Calculated properties

- tetragonal Ti3CN2 (P4/nmm, #129), neutral C vacancy (V_{C}), periodic cell with 48 atoms: r2SCAN density of states within about 0.4 eV of the Fermi level 0.355 states/eV per atom
- tetragonal BiPd5As (P4/mmm, #123), neutral As-on-Bi antisite defect (As_{Bi}), periodic cell with 28 atoms: optB88-vdW density of states within about 0.4 eV of the Fermi level 0.534 states/eV per atom
- tetragonal CuPt3Ba2Ge4 (P-4m2, #115): LDA density of states within about 0.4 eV of the Fermi level 0.514 states/eV per atom
- orthorhombic Sn4Cu3Au4Ni (Pmmm, #47), neutral Sn self-interstitial (Sn_{i}), periodic cell with 24 atoms: r2SCAN density of states within about 0.4 eV of the Fermi level 0.353 states/eV per atom
- hexagonal AlB2 (P6/mmm, #191), substitutional Si impurity at the Al site (Si_{Al}), site fraction 1/8: r2SCAN density of states within about 0.4 eV of the Fermi level 0.124 states/eV per atom
- A15 PtNb3: r²SCAN-L density of states within about 0.4 eV of the Fermi level 1.113 states/eV per atom
- GeSi6C6Sn (Cm), neutral Si vacancy (site 4 of 6), 42-atom cell: r2SCAN density of states within about 0.4 eV of the Fermi level 0.181 states/eV per atom
- Y8As3PS3 (R-3m), neutral H interstitial, 30-atom cell: r2SCAN density of states within about 0.4 eV of the Fermi level 0.341 states/eV per atom